First-principles data

Crystal  Space group  System  Theory  Remark  Result
Sb2TaTi5  P-4m2, tetragonal  uniaxially strained by +2% along [001], zero transverse strain  v2-sregTM  doubtful: the average over energy may be far from the value at the Fermi level itself, and can even change the other way  DOS within ~0.2 eV of EF 1.572 states/eV per atom
AgCl6Mo  R-3, rhombohedral  -  PBEsol  -  S-wave velocity of the polycrystalline material 1.723 km s⁻¹; Debye temperature derived from elastic moduli 202.5 K
Pb3S4Sn  Pmn21, orthorhombic  -  PBEsol  -  formation energy from the elements -0.53 eV per atom
CsKReBr6  F-43m  -  HSE06  not the ground state; doubtful: it includes the strain energy of another functional's geometry  formation energy from the elements -1.23 eV per atom